DFT results

Compound & Symmetry & System & Theory & Result \\
\hline
TaNb$_{2}$VN$_{4}$ & P-6m2, No. 187 & W$_{V}$, substituted fraction x = 1/4 & PBEsol+DMFT & largest lasting moment of a d shell in the paramagnet 0.087 μB; largest instantaneous moment of a d shell 1.686 μB \\
A15 Cr$_{3}$Ir & - & Mg$_{Ir}$, dopant: Mg, 25% & PBEsol+DMFT & largest lasting moment of a d shell in the paramagnet 0.386 μB; largest instantaneous moment of a d shell 2.077 μB \\
Co$_{4}$AgSe$_{8}$ & F-43m, No. 216 & (001) face, d$_{slab}$ = 5.0 Å & PBEsol+DMFT & largest lasting moment of a d shell in the paramagnet 0.346 μB; largest instantaneous moment of a d shell 1.503 μB; mass enhancement of the quasiparticles 1.427 \\
ZrFeNi$_{4}$ & F-43m, No. 216 & - & PBEsol+DMFT & largest lasting moment of a d shell in the paramagnet 2.607 μB; largest instantaneous moment of a d shell 2.772 μB \\
BaCaFe2O6 & P4/mmm & Cd substituting for Ca, 1 in 4 & PBEsol+DMFT & largest lasting moment of a d shell in the paramagnet 3.719 μB; largest instantaneous moment of a d shell 3.886 μB \\
ScNi$_{2}$Ge$_{3}$ & I4/mmm, No. 139 & - & PBEsol+DMFT & largest lasting moment of a d shell in the paramagnet 0.097 μB; largest instantaneous moment of a d shell 0.992 μB; mass enhancement of the quasiparticles 1.149 \\
KFeAs & P4/nmm, No. 129 & (100) face, d$_{slab}$ = 9.6 Å & PBEsol+DMFT & largest lasting moment of a d shell in the paramagnet 1.824 μB; largest instantaneous moment of a d shell 2.296 μB \\
Fe$_{2}$CoCuN & P4/mmm, No. 123 & C$_{N}$, substituted fraction x = 1/8 & PBEsol+DMFT & largest lasting moment of a d shell in the paramagnet 1.597 μB; largest instantaneous moment of a d shell 2.240 μB \\
VBr$_{2}$I & Cmcm, No. 63 & - & PBEsol+DMFT & largest lasting moment of a d shell in the paramagnet 2.034 μB; largest instantaneous moment of a d shell 2.377 μB \\
TiAl5 & C2/m & (010) surface, 17.1 Å film & PBEsol+DMFT & largest lasting moment of a d shell in the paramagnet 0.288 μB; largest instantaneous moment of a d shell 1.695 μB; mass enhancement of the quasiparticles 1.145 \\
Mn$_{2}$N & P-31m, No. 162 & - & PBEsol+DMFT & largest lasting moment of a d shell in the paramagnet 2.592 μB; largest instantaneous moment of a d shell 3.078 μB \\
Ti2NiAs & P21/m & (010) surface, 5.4 Å film & PBEsol+DMFT & largest lasting moment of a d shell in the paramagnet 0.326 μB; largest instantaneous moment of a d shell 1.683 μB; mass enhancement of the quasiparticles 1.298 \\
Hf2Rh2In & P4/mbm & (100) surface, 3.8 Å film & PBEsol+DMFT & largest lasting moment of a d shell in the paramagnet 0.000 μB; largest instantaneous moment of a d shell 1.231 μB; mass enhancement of the quasiparticles 1.047 \\
MoVTe$_{4}$ & P-3m1, No. 164 & Vac$_{Te}^{0}$ (site 4 of 4), supercell of 36 atoms & PBEsol+DMFT & largest lasting moment of a d shell in the paramagnet 0.762 μB; largest instantaneous moment of a d shell 1.988 μB \\
Ti$_{5}$V$_{3}$C$_{2}$N$_{2}$ & Cm, No. 8 & (010) face, d$_{slab}$ = 10.2 Å & PBEsol+DMFT & largest lasting moment of a d shell in the paramagnet 1.685 μB; largest instantaneous moment of a d shell 2.441 μB \\
Fe5PtPd2Ni2 & P4mm & - & PBEsol+DMFT & largest lasting moment of a d shell in the paramagnet 2.645 μB; largest instantaneous moment of a d shell 2.830 μB \\
SrRh$_{3}$Zn$_{2}$ & P6/mmm, No. 191 & - & PBEsol+DMFT & largest lasting moment of a d shell in the paramagnet 0.147 μB; largest instantaneous moment of a d shell 1.106 μB; mass enhancement of the quasiparticles 1.281 \\
Y3Co2 & P-3m1 & - & PBEsol+DMFT & largest lasting moment of a d shell in the paramagnet 0.096 μB; largest instantaneous moment of a d shell 1.411 μB; mass enhancement of the quasiparticles 1.136 \\
Ta$_{2}$NbWIr & Fmm2, No. 42 & - & PBEsol+DMFT & largest lasting moment of a d shell in the paramagnet 0.000 μB; largest instantaneous moment of a d shell 1.705 μB; mass enhancement of the quasiparticles 1.014 \\
6H-BaFeO$_{3}$ & P6$_{3}$/mmc, No. 194 & - & PBEsol+DMFT & largest lasting moment of a d shell in the paramagnet 4.502 μB; largest instantaneous moment of a d shell 4.556 μB \\
Co4FeNi3 & P-6m2 & - & PBEsol+DMFT & largest lasting moment of a d shell in the paramagnet 2.044 μB; largest instantaneous moment of a d shell 2.490 μB \\
CaNi$_{2}$P$_{4}$ & Fddd, No. 70 & - & PBEsol+DMFT & largest lasting moment of a d shell in the paramagnet 0.061 μB; largest instantaneous moment of a d shell 0.966 μB; mass enhancement of the quasiparticles 1.160 \\
ordered Hf$_{0.5}$Ti$_{0.5}$Te$_{2}$ & Imma, No. 74 & (110) face, d$_{slab}$ = 5.5 Å & PBEsol+DMFT & largest lasting moment of a d shell in the paramagnet 0.056 μB; largest instantaneous moment of a d shell 1.533 μB \\
T′-La$_{2}$CuO$_{4}$ & I4/mmm, No. 139 & As$_{O}$ (6-fold site), substituted fraction x = 1/20 & PBEsol+DMFT & largest lasting moment of a d shell in the paramagnet 0.005 μB; largest instantaneous moment of a d shell 0.465 μB \\